When Ti₂AgAu₃ in Imma, #74 is calculated with r2SCAN (remark: doubtful: the cell and its end members may not have kept one structure), the formation energy referenced to the P4/nmm phases of TiAg₂ and TiAu₂ is -57.76 meV per atom.